## LaLuO3 (space group P3m1)
PW91 results
me*: 1.22 m0

## Al2LuLaO6 (space group I-42m, no. 121), [001] axis strained uniaxially by +2.4%
DFT (PBEsol) results
me*: 0.71 m0

## 1T-SnSSe
LDA (VWN) results
me*: 0.30 m0

## Al2PAs (space group Cm, no. 8)
rSCAN results
remark: doubtful
me*: 0.32 m0

## GaAlCu2O4 (space group P-3m1, no. 164), -2.4% (10-10) biaxial strain, out-of-plane dimension fixed
DFT (PBE) results
me*: 0.57 m0

## bismuth sulfide bromide, free-standing 2D crystal
DFT (r2SCAN) results
me*: 0.15 m0

## YGe2SbTe5 (space group P3m1), at 4 GPa
rev-vdW-DF2 results
remark: doubtful
me*: 0.17 m0

## AlGa3P3As (space group Cm, no. 8), +3% (010) biaxial strain, out-of-plane dimension fixed
GLLB-SC results
remark: doubtful
me*: 0.11 m0

## ZrSnSi2O8 (space group I-4m2, no. 119)
DFT (PBEsol) results
me*: 0.43 m0

## Ag2MgSiSe4 (space group I-4, no. 82), constrained to the MgAg2SiS4 lattice
DFT (PBEsol) results
me*: 0.15 m0

## lithium gallium oxide (space group P4/mmm, no. 123), [001] axis strained uniaxially by -0.8%
LAK results
me*: 0.22 m0

## GaIn3Se2S2 (space group P3m1, no. 156), -3.6% (0001) biaxial strain, out-of-plane dimension fixed
DFT (LDA) results
me*: 0.12 m0

## KI (space group Pm-3m)
GLLB-SC results
me*: 0.34 m0
measured: KI (phase not stated): electron mass 0.536 m_e (polaron mass, at 5 K or lower, cyclotron resonance)

## ZnSc2Se4 (space group I-42m), on the lattice of ZnIn2Se4
DFT (PBE) results
me*: 0.61 m0

## LiBO2 (space group P21/c), -0.75% uniaxial strain along [001]
revPBE+D3 results
remark: doubtful
me*: 0.63 m0

## Ga3Al2P5 (space group I-4m2, no. 119)
DFT (PBE) results
me*: 0.31 m0

## Au2BiS3 (space group P21/c)
mBJ results
me*: 1.35 m0

## In2Li2SSe3 (space group C2, no. 5)
DFT (LDA) results
me*: 0.21 m0

## In2SiGeO7 (space group Cm), +0.8% uniaxial strain along [001]
DFT (PBEsol) results
me*: 0.29 m0

## Ti2BiLiO6 (space group R3, no. 146)
DFT (PBEsol) results
me*: 1.66 m0

## MgHf2O5 (space group Cmcm), +1.5% uniaxial strain along [001]
DFT (PBE) results
me*: 0.48 m0

## CdI2-type magnesium dichloride
DFT (r2SCAN) results
me*: 0.38 m0

## B3 aluminum antimonide, under biaxial strain of +2% in the (111) plane
DFT (PBEsol) results
me*: 0.16 m0
measured: unstrained AlSb (F-43m): electron mass 0.29 m_e (conductivity, X minima)

## NaAlTe2 (space group I4/mcm), at 1 GPa
PBE+D3(BJ) results
me*: 0.27 m0

## Al3InSc4N8 (space group C2/m, no. 12)
DFT (PBE) results
me*: 0.48 m0

## GaAlLu2O6 (space group Cm, no. 8)
DFT (PBEsol) results
me*: 0.36 m0

## Pb4SSe3 (space group Pmmm)
revPBE results
remark: doubtful
me*: 0.15 m0

## beryllium selenate (space group I-4, no. 82), constrained to the BeSO4 lattice
DFT (LDA) results
me*: 0.72 m0

## Cd4SiS6 (space group Cc, no. 9), sheared by +1.5% between the [010] and [001] axes
DFT (PBEsol) results
me*: 0.18 m0

## monoclinic zirconium oxide
GLLB-SC results
me*: 1.59 m0

## WSeTe, free-standing 2D crystal, in-plane strain: -1%, biaxial
WC results
me*: 0.51 m0

## Ti3PbSr2O9 (space group P4/mmm, no. 123), under an applied pressure of 8 GPa
DFT (r2SCAN) results
me*: 0.63 m0